Crystal	Theory	Remark	Net magnetic moment [μB/atom]
CaFe2O4-type NaTi2O4	r2SCAN meta-GGA	the magnetic order is undecided	0.14